Simulation summary

[r2SCAN] CsFrH₂O₂ (space group #8): arithmetic mean of the Voigt and Reuss shear moduli = 10.41 GPa, E_Hill = 26.76 GPa, mixing energy relative to FrHO and CsHO in the Cmc21 structure = 1.394 meV per atom, Poisson's ratio (Hill) = 0.285, longitudinal wave speed c_L in a polycrystal = 2.487 km/s, transverse acoustic velocity v_T in polycrystalline form = 1.364 km/s
[r2SCAN] Tl2HgSe2 (space group P21/c), neutral Se-on-Hg antisite, 30-atom cell: average outward movement of the atoms coordinating the defect site = 0.109 Å, maximum host-atom displacement = 0.208 Å
[r2SCAN] MnNi₄Pd (space group #99): cell volume per atom = 11.9 Å^3/atom
[r2SCAN] BaGaPd₂ (space group #59), (100) facet, t_film = 8.7 Å: electron work function = 3.04 eV